{"formula": "Ba₂ErCl₇", "sg": "P2₁/c, No. 14", "xc": "r2SCAN+rVV10", "highest AO figure of merit for longitudinal acoustic waves [10⁻¹⁵ s³/kg]": 10.55, "maximum Brillouin figure of merit n⁷p²/(ρv) [10⁻⁹ m² s/kg]": 215.7, "orientation-averaged dn/dp [10⁻³ per GPa]": 16.11, "stress-optical constant C_max [per TPa]": 3.30}